Within r2SCAN+rVV10, Y2PdTe6 (C2/m) is found to have a cell volume per atom of 32.3 Å^3/atom.